Simulation summary

Task: estimate the DD-PBE0 on HSE06 geometries result for scandium substituting for silicon paired with chlorine substituting for carbon in 4H-SiC (4H polytype, charge -1, spin 1/2, on the hexagonal site of C and the quasi-cubic site of Si, about C1 symmetry, nucleus: Si with 4 C at 1.88 to 1.89 Å and 1 Si at 2.63 Å, 2.63 Å from the atom with the most spin).
Answer: ∫(ρ↑ − ρ↓) dV over the atom's Voronoi cell 0.058 electrons